Computed values

Formula & Space group & System & Method & Remark & Shortest Al–As separation, defect charge +1 [Å] \\
\hline
zinc-blende GaAs & F-43m & interstitial Al & hybrid DFT (HSE06) & the guest may have taken a host atom's site & 2.41 \\